Calculated properties

Task: estimate the r2SCAN result for $\mathrm{S_{N}}$–$\mathrm{Sc_{Ga}}$ in hexagonal gallium nitride (charge +1, C3v symmetry, local vibrational mode: the 2nd highest of 2, mainly a stretch of Sc-S, in a phonon gap) (remark: its lab check passed, but had no case like this).
Answer: isotope shift of the harmonic wavenumber (³⁴S in place of ³²S at the defect's S) -7.9 cm-1